DFT results

1. Sn3Ge2Si3 in Pmm2, No. 25, neutral Si_Sn center (site 2 of 3), 32-atom cell: PBEsol0 (remark: doubtful) computed widest gap near the Fermi level 0.467 eV, computed gap between filled and empty levels 0.467 eV
2. MgTe in Cmc2_1, No. 36: GGA-PBEsol mean electron mass 0.17 electron masses
3. Ag2CdGeS4 in I-42m, No. 121: r²SCAN volume 23 Å³ per atom
4. Fe3Ir in R-3m, No. 166: PBEsol+DMFT largest lasting moment of a d shell in the paramagnet 2.177 μB, largest instantaneous moment of a d shell 2.560 μB
5. Ta2W2SSe7 in Pm, neutral Se vacancy (site 7 of 7), 24-atom cell: r2SCAN+rVV10 density of states within about 0.4 eV of the Fermi level 0.431 states/eV per atom
6. VIr3 in P6_3/mmc, No. 194: r²SCAN density of states within about 0.4 eV of the Fermi level 0.451 states/eV per atom, shear modulus (Hill average) 204.3 GPa, Young's modulus (Hill average) 513.0 GPa, elastic constant C11 650.7 GPa, elastic constant C12 199.5 GPa, elastic constant C13 187.9 GPa
7. Co5GaAl4 in P4/mmm, No. 123: HSE06 density of states within about 0.2 eV of the Fermi level 0.231 states/eV per atom
8. BaMnFeAs2 (100) in I-4m2, No. 119, 7.9 Å film: HSE03 density of states within about 0.2 eV of the Fermi level 0.277 states/eV per atom, largest spin moment on one atom 4.220 μB
9. Hf5C4N in C2/m, No. 12: GGA-PBEsol density of states within about 0.4 eV of the Fermi level 0.161 states/eV per atom
10. Cs2WO2F4 (010) in C2/m, No. 12, 6.1 Å film: HSE06 computed smallest direct gap 4.453 eV
11. La3Ni2Si3 (110) in Cmcm, No. 63, 7.6 Å film: r²SCAN surface energy 1.3 J/m²
12. AgSn2Se3 (010) in Immm, No. 71, 8.6 Å film: r²SCAN work function 4.5 eV
13. Sr10Bi4O3 in I4/mmm, neutral Sr vacancy (site 2 of 4), 34-atom cell, from the pure elements: optB88-vdW (remark: doubtful: it includes the strain energy of another functional's geometry) defect formation energy -0.4 eV
14. Ag3Cu, (0001)-cut slab, about 9 Å thick, with Mg for the outermost Ag: r²SCAN computed band gap 0.0 eV
15. AuCuSi2 in P2/m: HISS density of states within about 0.4 eV of the Fermi level 0.108 states/eV per atom
16. Cd3Zn3S2Te2Se2 in Pm: GGA-PBEsol energy of formation -0.5 eV per atom
17. Hf6AgSb2, (10-10)-cut slab, about 13 Å thick (on the ordered crystal's own axes): SCAN+rVV10 work function 4.1 eV
18. HgZn3S3Se in R3m: PET-MAD-S 1.6+D3(BJ) (machine-learned potential) lowest optical phonon at the zone centre (negative if imaginary) 26.03 cm⁻¹
19. MgPd4Sn2 in R-3m, No. 166, Ni_Pd center (5-fold site), 1 in 16: r²SCAN density of states within about 0.4 eV of the Fermi level 0.461 states/eV per atom
20. WCo2Ni in I4/mmm, No. 139: LDA (remark: doubtful: it includes the strain energy of another functional's geometry) energy of formation -0.1 eV per atom
21. CdAl4As4S in R3m: GGA-PBEsol computed widest gap near the Fermi level 1.453 eV, computed gap between filled and empty levels 1.453 eV
22. TiRh2Pd in P4/mmm, No. 123, neutral V_Ti center, 32-atom cell: GGA-PBEsol density of states within about 0.4 eV of the Fermi level 0.916 states/eV per atom
23. orthorhombic Ba2SiO4 in Pnma, No. 62, B_Si center, 1 in 4: r²SCAN net spin moment of the cell 1 μB, largest spin moment on one atom 0.474 μB
24. Cs2SnCl6 (10-10) in P-3m1, No. 164, 18.7 Å film: HSE06 computed smallest direct gap 4.198 eV [expt.: bulk Cs2SnCl6 (vacancy-ordered double perovskite, Fm-3m): band gap 3.9 eV]
25. BaPbSn2O6 in Pmm2, No. 25, neutral Ba_i center, 40-atom cell, from the pure elements: MACE-MPA-0 (machine-learned potential) defect formation energy 3.1 eV
26. Pd7Au in Fm-3m, No. 225, Zn_Pd center (next to 2 Au and 10 Pd), 1 in 28: r²SCAN density of states within about 0.4 eV of the Fermi level 1.361 states/eV per atom
27. SrRuP (100) in P4/nmm, No. 129, 6.0 Å film: r²SCAN mean distance to the nearest neighbour 2.582 Å, distance between the film's outermost nuclei 4.208 Å, shortest distance between two atoms 2.283 Å
28. AuNi5Te8 in I-4m2, Co substituting for Ni (4-fold site), 1 in 10: r²SCAN lattice constant a 7.671 Å, lattice constant c 10.84 Å, mean distance from the doped site to its 4 nearest neighbours 2.466 Å, change in volume per atom -0.324 %
29. Be2CdZn2Se5 in R3m, neutral Se interstitial, 40-atom cell, from the pure elements: OFR2 (remark: doubtful: it includes the strain energy of another functional's geometry) defect formation energy 1.7 eV
30. V3Ru in Cmcm, (001) surface, 4.2 Å film: GGA-PBEsol work function 4.6 eV
31. Pt4NiGa in Cmmm, No. 65: r²SCAN energy of formation -0.4 eV per atom
32. As2Se5 in Fdd2, No. 43, P_Se center (next to 1 As and 1 Se), 1 in 20: M08-SO (remark: doubtful) computed widest gap near the Fermi level 3.516 eV, net spin moment of the cell 1 μB, largest spin moment on one atom 0.340 μB